DFT results

[r2SCAN-D4/SMD//B3LYP-D4] Si–Si bond scission by HF2⁻ in water for the silicon model cluster Si(OH)F2–SiH3, plus 3 explicit H2O, etchant conc. 1 M, proceeding associatively (remark: this method missed its lab check): Gibbs energy at 25 °C of the third reaction intermediate (bond broken, new group bonded to the center) minus that of the separated reactants = 16.8 kJ mol⁻¹, Gibbs energy of the fourth intermediate relative to the separated reactants (with the bond broken and a new group on the center, 25 °C) = 20.9 kJ/mol, G(product complex) − G(separated reactants) at 25 °C = -129.0 kJ mol⁻¹
[DFT-r2SCAN] self-trapped holes (a peroxide at charge +2) in amorphous In-Ga-Zn oxide (In:Ga:Zn = 2:1:2), on atoms within a few Å of an O site at the top of the valence band, originally bonded to Zn at 1.98 Å, In at 2.13 Å, In at 2.14 Å (remark: a learned potential made the glass; not checked against measurements, and a related check on crystals missed; a single hole may be bound too weakly; one site in one model; includes a lasting rearrangement of the glass): effective Hubbard correlation energy U of the defect = -0.55 eV